Calculated properties

PBE run on TaW (space group Cmmm), (100) surface, 8.0 Å film (remark: doubtful: it includes the strain energy of another functional's geometry) finished: surface energy σ = 3.5 J m⁻²
PET-OMat-S (machine-learned potential) run on AuPt (space group P4/mmm), (101) slab, 9.1 Å slab finished: surface energy σ = 1.2 J m⁻²
vdW-DF-cx run on CoNi3Si4 (space group P21/m), (001) surface, 7.7 Å film (remark: doubtful: it includes the strain energy of another functional's geometry) finished: surface energy σ = 2.3 J m⁻²
LDA run on HgMgS2 (space group R3m), (11-20) slab, 4.1 Å slab finished: surface energy σ = 0.4 J m⁻²
MACE-MPA-0 (machine-learned potential) run on AgAl3 (space group C2/m), (001) surface, 5.0 Å film finished: surface energy σ = 0.6 J m⁻²
MACE-MPA-0 (machine-learned potential) run on wurtzite GaN, (10-10) slab, 5.6 Å slab finished: surface energy σ = 1.4 J m⁻²
CHGNet 0.3.0 (machine-learned potential) run on Ti (space group Fm-3m), (001) surface, 12.3 Å film finished: surface energy σ = 0.8 J m⁻²; vs experiment: Ti (phase not stated): mean surface energy 1.7 J/m² (high temperature, printed temperature unit doubtful)
PBEsol run on CoNi (space group R-3m), (10-10) slab, 3.5 Å slab finished: surface energy σ = 2.8 J m⁻²
WC run on CdMgO4Zn2 (space group Amm2), (010) slab, 11.8 Å slab (remark: doubtful: it includes the strain energy of another functional's geometry) finished: surface energy σ = 2.6 J m⁻²
PBEsol run on Ni2S2Tl (space group I4/mmm), (101) slab, 10.7 Å slab finished: surface energy σ = 0.5 J m⁻²
r2SCAN run on β-O2Sb (space group C2/c), (110) slab, 7.9 Å slab finished: surface energy σ = 1.3 J m⁻²
PBEsol run on CSi3 (space group R3m), (11-20) slab, 8.5 Å slab finished: surface energy σ = 1.0 J m⁻²
revTPSS run on tetragonal γ-AlLiO2, (001) slab, 7.8 Å slab (remark: doubtful: it includes the strain energy of another functional's geometry) finished: surface energy σ = 1.7 J m⁻²
MACE-MPA-0+D3(BJ) (machine-learned potential) run on Al2CO (space group P-6m2), (11-20) slab, 5.2 Å slab finished: surface energy σ = 1.7 J m⁻²
PBEsol run on O2V (space group Pnma), (001) slab, 4.2 Å slab finished: surface energy σ = 1.1 J m⁻²
PET-OMat-S (machine-learned potential) run on hcp Li (space group P63/mmc), (0001) surface, 20.0 Å film finished: surface energy σ = 0.5 J m⁻²
PET-OMAD-S+D3(BJ) (machine-learned potential) run on rock salt AgCl, (110) slab, 3.9 Å slab finished: surface energy σ = 0.6 J m⁻²
PBEsol run on PdNiGe2 (space group Pmc21), (010) surface, 12.0 Å film finished: surface energy σ = 1.7 J m⁻²
r2SCAN run on As2Pd2Sr (space group I4/mmm), (100) slab, 8.7 Å slab (remark: doubtful: it includes the strain energy of another functional's geometry) finished: surface energy σ = 0.8 J m⁻²
SevenNet-l3i5 (machine-learned potential) run on HfSi4Ti (space group Amm2), (010) slab, 7.2 Å slab finished: surface energy σ = 2.0 J m⁻²
PET-OMat-S (machine-learned potential) run on GeNiPtSi (space group P21), (100) slab, 9.7 Å slab finished: surface energy σ = 0.7 J m⁻²
LDA run on Br2Cl3Li5 (space group R-3m), (11-20) slab, 3.6 Å slab finished: surface energy σ = 0.3 J m⁻²
PBE+D3 run on zinc blende InP, (110) slab, 10.3 Å slab (remark: doubtful: it includes the strain energy of another functional's geometry) finished: surface energy σ = 0.8 J m⁻²; vs experiment: surface energy 0.86 J/m² ((110) face, fracture surface energy)
EAM (force field) run on Mo3W (space group Cmme), (110) slab, 3.9 Å slab finished: surface energy σ = 2.7 J m⁻²